Simulation summary

AgYBaTe2Se (space group Cmcm); r2SCAN and r2SCAN+rVV10; static k value: 15.2
TiCuBaS3 (space group Cmcm); DFT (r2SCAN); lattice vibrational free energy at 50 K: 34 meV atom⁻¹; lattice vibrational free energy at 100 K: 31 meV atom⁻¹; lattice vibrational free energy at 200 K: 13 meV atom⁻¹; lattice vibrational free energy at 298 K: -14 meV atom⁻¹; lattice vibrational free energy at 600 K: -142 meV atom⁻¹; lattice vibrational free energy at 1000 K: -371 meV atom⁻¹